Simulation summary

Crystal	Case	Theory	Remark	Result
Si₀.₅Ge₀.₅(001)-2×1 with H surface coverage, in-plane lattice constant fixed to that of Si (ε = −2.0%)	reaction H* + H* → H2(g) (recombinative desorption) at the two atoms of one dimer (Si-H and Si-H), surface cell area 2.36 nm²	r2SCAN+rVV10	one random arrangement of the alloy	ZPE correction to the barrier -0.10 eV; zero-point correction to ΔE_rxn, to the separated products -0.16 eV
silicon (100)-(2×1) whose dimers each hold one OH and one hydrogen, with all OH on the same side of the row	etch step (*Si)2(*SiH)Si(OH) + HF(g) → (*Si)2SiF(OH) + *SiH2 (HF breaking the Si-Si dimer bond), surface unit cell of 1.18 nm²	r2SCAN+rVV10	-	ZPE correction to E_a (from the adsorbed state) -0.17 eV; zero-point energy correction to the transition-state energy, relative to the separated reactants -0.07 eV; zero-point vibrational energy correction to the adsorption energy before reaction 0.1 eV; zero-point vibrational energy correction to the reaction energy, separated reactants to product 0.03 eV
amorphous SiO₂ surface bearing 4.1 OH groups per nm²	reaction O-Si(nPr)(OMe)2* + H2O → O-Si(nPr)(OH)(OMe)* + MeOH (co-reactant's ligand exchange; following O-H* + Si(nPr)(OMe)3 → O-Si(nPr)(OMe)2* + MeOH; the grafted Si is bonded to one O of the surface), surface cell area 1.45 nm²	r2SCAN+rVV10	one patch of a glass that a learned potential made	zero-point vibrational contribution to the activation energy out of the adsorbed precursor state -0.07 eV; zero-point energy correction to the transition-state energy relative to the separated reactants 0.04 eV; ΔE_ZPE of adsorption, prior to reaction 0.11 eV; change in zero-point energy from the separated reactants to the separated products 0.05 eV
Ge(111), with one H on each top Ge atom	reaction Ge-H* + MoO2Cl2 → Ge-MoO2Cl* + HCl (ligand exchange on a hydrogen-ended surface), surface cell area 1.25 nm²	r2SCAN+rVV10	-	zero-point vibrational contribution to the activation energy out of the adsorbed precursor state -0.08 eV; zero-point energy correction to the transition-state energy relative to the separated reactants -0.07 eV; ΔE_ZPE of adsorption, prior to reaction 0.01 eV; change in zero-point energy from the separated reactants to the separated products -0.04 eV
Si₃N₄ (amorphous, surface NH₂: 4.3 nm⁻², surface NH: 4.3 nm⁻²)	etch step (*N)2(*NH)Si(NH2) + HF(g) + HF(g) → (*N)(*NH)SiF(NH2) + *NH + HF(g) (HF breaking the Si-N back bond (to *N), with a second HF as the proton's relay), Si site, reactant r(Si-N) = 1.71, 1.71, 1.81, 1.85 Å, rupture of the 1.81 Å bond, A_cell = 1.16 nm²	r2SCAN+rVV10	a lower adsorbed state, with the proton already passed, may exist; a proton is already shared or passed in the adsorbed state; one patch of a glass that a learned potential made; one site of one small amorphous model; the surface is metastable, as it has a lower form	barrier ZPE correction (referenced to the adsorbed initial state) 0.08 eV; zero-point correction ΔE_ZPE to the adsorption energy of the co-adsorbed reactant pair 0.15 eV
OH-covered wurtzite ZnO(0001) with 5.6 bridging OH groups per nm²	reaction O-H* + Sn(tBu)(NMe2)3 → O-Sn(tBu)(NMe2)2* + HNMe2 (first ligand exchange), surface cell area 1.08 nm²	r2SCAN+rVV10	the polar slab has an unscreened field	zero-point vibrational contribution to the activation energy out of the adsorbed precursor state -0.10 eV; zero-point energy correction to the transition-state energy relative to the separated reactants -0.05 eV; ΔE_ZPE of adsorption, prior to reaction 0.06 eV; change in zero-point energy from the separated reactants to the separated products 0.10 eV
otherwise clean Si(001)-2×1, with one C atom just under the site	reaction Cl* + H* → HCl(g) (recombinative desorption) at neighbouring atoms of two dimers in one row (Si-Cl and Si-H), 2.36 nm² cell	r2SCAN+rVV10	a bare dimer is flat rather than buckled in some state	ZPE correction to the barrier -0.10 eV
Mo(110) with a terrace Cl coverage of 0.9 nm⁻²	etch step *MoCl2 + *Cl → MoCl3(g) (the Mo is an adatom, and takes Cl from the terrace), surface unit cell of 1.12 nm²	r2SCAN+rVV10	other bonds change too	ΔZPE of the barrier -0.02 eV
adsorbate-free Rh(111)	reaction Cu(acac)2 → Cu(acac)* + acac* (dissociative adsorption), surface cell area 0.99 nm²	r2SCAN+rVV10	crowded by its periodic images; r2SCAN+rVV10's magnetism here may be an artefact; the saddle covers only a later part of the step	zero-point contribution to the forward activation energy, from the start of the path -0.01 eV; zero-point energy correction to the transition-state energy relative to the separated reactants -0.10 eV
(0001)-oriented α-Al₂O₃ with a hydroxylated surface, 15.3 bridge-bonded OH per nm²	reaction O-AlMe(OiPr)* + H2O → O-Al(OH)(OiPr)* + CH4 (co-reactant's ligand exchange; following O-H* + AlMe2(OiPr) → O-AlMe(OiPr)* + CH4; the grafted Al is bonded to one O and one OH of the surface), surface cell area 1.37 nm²	r2SCAN+rVV10	-	zero-point vibrational contribution to the activation energy out of the adsorbed precursor state -0.11 eV; zero-point energy correction to the transition-state energy relative to the separated reactants 0.01 eV; ΔE_ZPE of adsorption, prior to reaction 0.12 eV; change in zero-point energy from the separated reactants to the separated products 0.05 eV